DFT results

formula; symmetry; system; theory; remark; result
Sc6Zr3SO2; No. 12; -; MACE-MPA-0 (machine-learned potential); -; "shear modulus (VRH average) 35.32 GPa; VRH-averaged elastic modulus E 94.02 GPa; highest Gamma-point phonon wavenumber of the calculated cell 423.1 cm⁻¹; mixing energy relative to Sc2ZrO and Sc2ZrS in the Cmmm structure 35.77 meV atom⁻¹; Poisson's ratio (Voigt–Reuss–Hill average) 0.331; polycrystalline longitudinal elastic wave velocity v_l 5.589 km s⁻¹"
Heusler LiNi2Ge; -; Cu replacing Ni, 1 out of 16; PBEsol; -; density of electronic states g(E) within roughly 0.4 eV on either side of the Fermi level 0.564 states/eV per atom
PtS2Cl2; No. 12; two-dimensional crystal, number of layers: 2; HISS; -; conduction band minimum below the vacuum level 6.05 eV
Ca2Rh4AlSi3; No. 115; neutral Al-site vacancy, 40-atom simulation cell, with respect to the elemental phases; rev-vdW-DF2; doubtful: it includes the strain energy of another functional's geometry; E_form 1.31 eV
W3MoC4; Imm2; -; PBEsol; -; bulk modulus 400 GPa
NaLiBe2Sb2; P4mm; -; r2SCAN; -; mixing energy relative to NaBeSb and LiBeSb in the P4/nmm structure 15.93 meV atom⁻¹
HfPtNi4; F-43m; neutral Hf vacancy, 24-atom cell, from the pure elements; HSE06; doubtful: it includes the strain energy of another functional's geometry; E_form 6.55 eV
Y2ScGaN4; C2/m; -; PBEsol; -; average electron effective mass 0.27 m_e